DFT results

r2SCAN+rVV10 predicts that wurtzite Al0.67Sc0.33N with Ga on 16.7% of the cation sites ((0001) film at -2% biaxial strain, one quasi-random Al24Sc16Ga8N48 cell) has a crystal volume per cation-sublattice site of 22.96 Å3, an axial ratio of 1.611, an average internal structural parameter u of 0.3824 and a mean in-plane stress (tensile positive) of -6.4 GPa.
r2SCAN+rVV10 predicts that zinc blende ZnO with Be on 50% of the cation sites (stress-free, one quasi-random Zn24Be24O48 cell) has a crystal volume per cation-sublattice site of 17.99 Å3.
r2SCAN+rVV10 predicts that Mn-doped polar orthorhombic ZrO2 (Pca2₁) with Mn on 9.38% of cation sites and charge-compensating vacancies on 4.69% of O sites (zero external stress, single Zr29Mn3O61 SQS cell, concerted ferroelectric switching by O migration across the cation layers via Pbcm) (remark: a more distorted form of the stress-free polar phase is lower) has a volume per cation at the transition state of 33.17 Å3 and a theoretical energy gap (at the transition state) of 1.46 eV.
r2SCAN+rVV10 predicts that wurtzite ZnO ((0001) film at +3% biaxial strain) has a crystal volume per cation-sublattice site of 23.99 Å3, an axial ratio of 1.511, an average internal structural parameter u of 0.3970 and a mean in-plane stress (tensile positive) of 6.1 GPa.
r2SCAN+rVV10 predicts that scandium-doped wurtzite AlN (8.33% of cation sites) ((0001) epitaxial film, biaxial strain of 0%, alloy modelled by one Al44Sc4N48 SQS, spatially uniform P reversal passing through hexagonal BN-like layers) has a volume per cation at the transition state of 18.87 Å3, a lattice parameter ratio c/a of the transition-state structure of 1.405 and a theoretical energy gap (at the transition state) of 3.00 eV.
r2SCAN+rVV10 gives polar orthorhombic (Pca21) HfO2 with Lu on 6.25% of the cation sites and Nb on 6.25% of the cation sites (stress-free, one quasi-random Hf28Lu2Nb2O64 cell, lowest unconstrained path found for polarization reversal in 32 formula units) a volume per cation at the transition state of 32.94 Å3 and a theoretical energy gap (at the transition state) of 3.52 eV.
r2SCAN+rVV10 gives Ce-alloyed polar Pca2₁ ZrO2 with Ce on 6.25% of cation sites ((111) film, in-plane biaxial strain 0%, a single quasi-random Zr30Ce2O64 configuration) a crystal volume per cation-sublattice site of 34.41 Å3, a mean polar shift of the anions from ideal fluorite positions of 0.278 Å and a mean in-plane stress (tensile positive) of 0.3 GPa.
r2SCAN+rVV10 gives O-doped wurtzite GaN with O on 6.25% of anion sites and charge-compensating vacancies on 2.08% of cation sites (Ga47N45O3 cell at its equilibrium lattice parameters) a crystal volume per cation-sublattice site of 22.59 Å3, an axial ratio of 1.626 and an average internal structural parameter u of 0.3772.